compound; symmetry; system; theory; average volume per atom [Å³ per atom]
trigonal NbSiC2; P3m1, no. 156; -; MACE-MPA-0 (machine-learned potential); 12.5
rhombohedral MgAl2ZrO6; R32, no. 155; -; PET-OMat-S (machine-learned potential); 9.7
tetragonal SiWO5; I4mm, no. 107; -; SevenNet-0+D3(BJ) (machine-learned potential); 15.1
trigonal BAl5N5P; P3m1, no. 156; uniaxial strain ∥ [0001]: +2.4%; LDA; 10.7